Computed values

r²SCAN-D4//ωB97X-D3(BJ) gives gaseous RhCp(CNMe) (name: (cyclopentadienyl)(methyl isocyanide)rhodium) (remark: not checked against measurements; a ground state's spin is unsure) a vertical ionization energy of 6.16 eV, an adiabatic ionization energy of 5.94 eV, an EA_v of 0.55 eV and an adiabatic EA of 1.31 eV.
ωB97M-V//ωB97X-D3(BJ) gives gaseous Ni(C2H4)(CO)3 (name: tricarbonyl(ethylene)nickel) (remark: not checked against measurements; the double hybrid and the other functionals disagree) a vertical ionization energy of 7.70 eV and an adiabatic ionization energy of 7.17 eV.
PBE0-D3(BJ)//ωB97X-D3(BJ) predicts that gaseous BaMe (name: methylbarium) (remark: not checked against measurements) has a vertical ionization energy of 4.69 eV, an adiabatic ionization energy of 4.66 eV, an EA_v of 0.71 eV, an adiabatic EA of 0.73 eV and a VDE of the anion of 0.73 eV.
CCSD(T)//ωB97X-D3(BJ) gives gaseous WOS2 (name: oxodisulfidotungsten) (remark: not checked against measurements) a vertical ionization energy of 9.38 eV, an adiabatic IP (cation undergoes rearrangement) of 9.39 eV, an EA_v of 3.24 eV, an adiabatic EA of 3.61 eV and a VDE of the anion of 4.25 eV.
CCSD(T)//ωB97X-D3(BJ) gives gaseous CHF2CH2 (name: 2,2-difluoroethyl radical) (remark: not checked against measurements) a vertical ionization energy of 10.26 eV, an adiabatic IP (cation undergoes rearrangement) of 7.61 eV, an EA_v of 0.74 eV, an adiabatic electron affinity (AEA) with the anion as a loose complex of fragments of 1.93 eV and a vertical detachment energy (VDE) of the anion as a loosely bound fragment complex of 4.34 eV.
B2GP-PLYP-D3(BJ)//ωB97X-D3(BJ) predicts that gaseous Zr(SiMe3)Cl3 (name: trichloro(trimethylsilyl)zirconium) (remark: not checked against measurements) has a vertical ionization energy of 8.46 eV, an adiabatic ionization energy of 7.86 eV, an EA_v of 0.97 eV, an adiabatic EA of 1.45 eV and a VDE of the anion of 1.88 eV.
CCSD(T)//ωB97X-D3(BJ) predicts that gaseous AuCl(N2) (name: chloro(dinitrogen)gold) (remark: not checked against measurements) has a vertical ionization energy of 10.16 eV, an adiabatic ionization energy of 10.15 eV, an EA_v of -0.02 eV, an adiabatic electron affinity (AEA) with the anion as a loose complex of fragments of 1.04 eV and a vertical detachment energy (VDE) of the anion as a loosely bound fragment complex of 2.44 eV.
r²SCAN-D4//ωB97X-D3(BJ) gives gaseous RuH2Cl2 (name: dichlorodihydridoruthenium) (remark: not checked against measurements) a vertical ionization energy of 9.74 eV, an adiabatic IP (cation undergoes rearrangement) of 9.28 eV, an EA_v of 2.16 eV, an adiabatic EA of 2.39 eV and a VDE of the anion of 2.64 eV.
r²SCAN-D4//ωB97X-D3(BJ) gives gaseous SiMeCl2 (name: dichloro(methyl)silicon) (remark: not checked against measurements) a vertical ionization energy of 8.50 eV, an adiabatic ionization energy of 7.36 eV, an EA_v of 1.08 eV and a VDE of the anion of 2.70 eV.
r²SCAN-D4//ωB97X-D3(BJ) gives gaseous MoO2Br2 (name: dibromodioxomolybdenum) (remark: not checked against measurements) a vertical ionization energy of 10.90 eV, an adiabatic ionization energy of 10.90 eV, an EA_v of 1.84 eV, an adiabatic EA of 2.50 eV and a VDE of the anion of 2.82 eV.
CCSD(T)//ωB97X-D3(BJ) predicts that gaseous SiMe2(OMe) (name: methoxodimethylsilicon) (remark: not checked against measurements) has a vertical ionization energy of 7.22 eV, an adiabatic ionization energy of 5.99 eV, an EA_v of 0.39 eV, an adiabatic EA of 1.00 eV and a VDE of the anion of 1.59 eV.
ωB97M-V//ωB97X-D3(BJ) gives gaseous SnH3(OH) (name: trihydrido(hydroxo)tin) (remark: not checked against measurements) a vertical ionization energy of 10.76 eV and an adiabatic ionization energy of 10.23 eV.
r²SCAN-D4//ωB97X-D3(BJ) predicts that gaseous GeH2(OMe2) (name: (dimethyl ether)dihydridogermanium) (remark: not checked against measurements) has a vertical ionization energy of 7.98 eV, an adiabatic ionization energy of 7.25 eV, an adiabatic electron affinity (AEA) with the anion as a loose complex of fragments of 0.75 eV and a vertical detachment energy (VDE) of the anion as a loosely bound fragment complex of 1.50 eV.
CCSD(T)//ωB97X-D3(BJ) predicts that gaseous RhH(CO)2 (name: dicarbonylhydridorhodium) (remark: not checked against measurements) has a vertical ionization energy of 8.30 eV, an adiabatic ionization energy of 8.09 eV, an EA_v of 0.91 eV, an adiabatic EA of 1.27 eV and a VDE of the anion of 1.90 eV.
ωB97M-V//ωB97X-D3(BJ) gives gaseous GeH3Cl (name: chlorogermane) a vertical ionization energy of 11.29 eV.
CCSD(T)//ωB97X-D3(BJ) predicts that gaseous Co(SiH3)(CO)2 (name: dicarbonyl(silyl)cobalt) (remark: not checked against measurements; a ground state's spin is unsure) has a vertical ionization energy of 8.26 eV and an EA_v of 1.37 eV.
B2GP-PLYP-D3(BJ)//ωB97X-D3(BJ) gives gaseous GeMe(OH)3 (name: trihydroxy(methyl)germane) (remark: not checked against measurements) a vertical ionization energy of 10.94 eV and an adiabatic ionization energy of 10.15 eV.
B2GP-PLYP-D3(BJ)//ωB97X-D3(BJ) predicts that gaseous InFBr2 (name: dibromofluoroindium) (remark: not checked against measurements) has a vertical ionization energy of 11.17 eV, an adiabatic ionization energy of 10.60 eV, an EA_v of 1.30 eV, an adiabatic EA of 2.42 eV and a VDE of the anion of 3.39 eV.
CCSD(T)//ωB97X-D3(BJ) predicts that gaseous SnH2Cl2 (name: dichlorodihydridotin) (remark: not checked against measurements) has a vertical ionization energy of 11.43 eV, an adiabatic ionization energy of 10.77 eV, an adiabatic EA of 1.32 eV and a VDE of the anion of 3.05 eV.
ωB97M-V//ωB97X-D3(BJ) predicts that gaseous BMe(NMe3) (name: methyl(trimethylamine)boron) (remark: not checked against measurements) has a vertical ionization energy of 5.86 eV and an adiabatic ionization energy of 5.30 eV.
ωB97M-V//ωB97X-D3(BJ) gives gaseous BH2Br (name: bromoborane) a vertical ionization energy of 10.78 eV and an adiabatic ionization energy of 10.69 eV.
CCSD(T)//ωB97X-D3(BJ) gives gaseous SnCl(NH2)3 (name: triamidochlorotin) (remark: not checked against measurements) a vertical ionization energy of 10.04 eV, an adiabatic ionization energy of 8.92 eV, an adiabatic EA of 0.77 eV and a VDE of the anion of 2.29 eV.
CCSD(T)//ωB97X-D3(BJ) gives gaseous InHEt2 (name: diethylhydridoindium) (remark: not checked against measurements) a vertical ionization energy of 8.70 eV, an adiabatic ionization energy of 7.84 eV, an adiabatic EA of 0.40 eV and a VDE of the anion of 1.06 eV.
PBE0-D3(BJ)//ωB97X-D3(BJ) predicts that gaseous MoCp2Me (name: bis(cyclopentadienyl)(methyl)molybdenum) (remark: not checked against measurements) has a vertical ionization energy of 5.84 eV, an EA_v of 0.41 eV, an adiabatic EA of 0.66 eV and a VDE of the anion of 0.77 eV.
PBE0-D3(BJ)//ωB97X-D3(BJ) gives gaseous CoCl2(OH2) (name: aquadichlorocobalt) (remark: not checked against measurements) a vertical ionization energy of 9.64 eV, an adiabatic ionization energy of 9.29 eV, an EA_v of 1.46 eV, an adiabatic electron affinity (AEA) with the anion as a loose complex of fragments of 2.10 eV and a vertical detachment energy (VDE) of the anion as a loosely bound fragment complex of 3.00 eV.
B2GP-PLYP-D3(BJ)//ωB97X-D3(BJ) gives gaseous SiCl(OH)2 (name: chlorodihydroxosilicon) (remark: not checked against measurements) a vertical ionization energy of 8.59 eV, an adiabatic ionization energy of 7.11 eV, an EA_v of 0.99 eV, an adiabatic EA of 1.95 eV and a VDE of the anion of 3.18 eV.
ωB97M-V//ωB97X-D3(BJ) predicts that gaseous InMe2(NHMe) (name: dimethyl(methylamido)indium) (remark: not checked against measurements) has a vertical ionization energy of 7.98 eV, an adiabatic ionization energy of 7.37 eV, an adiabatic EA of 0.20 eV and a VDE of the anion of 0.98 eV.
CCSD(T)//ωB97X-D3(BJ) gives gaseous Ir(CO)(NO) (name: carbonyl(nitrosyl)iridium) (remark: not checked against measurements) a vertical ionization energy of 9.08 eV, an EA_v of 1.04 eV, an adiabatic EA of 1.38 eV and a VDE of the anion of 1.76 eV.
r²SCAN-D4//ωB97X-D3(BJ) gives gaseous AsH2(SiH3) (name: (silyl)arsine) (remark: not checked against measurements) a vertical ionization energy of 9.69 eV and an adiabatic ionization energy of 8.88 eV.
ωB97M-V//ωB97X-D3(BJ) gives gaseous SiFCl2 (name: dichlorofluorosilyl radical) (remark: not checked against measurements) a vertical ionization energy of 9.39 eV, an EA_v of 1.88 eV and a VDE of the anion of 3.72 eV.
B2GP-PLYP-D3(BJ)//ωB97X-D3(BJ) gives gaseous Al(PH3) (name: (phosphine)aluminium) (remark: not checked against measurements) a vertical ionization energy of 5.49 eV, an adiabatic ionization energy of 5.30 eV, an EA_v of 0.21 eV, an adiabatic EA of 0.35 eV and a VDE of the anion of 0.47 eV.
r²SCAN-D4//ωB97X-D3(BJ) predicts that gaseous V(OMe)4 (name: tetramethoxovanadium) (remark: not checked against measurements) has a vertical ionization energy of 6.92 eV, an adiabatic ionization energy of 6.39 eV, an EA_v of 0.09 eV, an adiabatic EA of 0.81 eV and a VDE of the anion of 1.38 eV.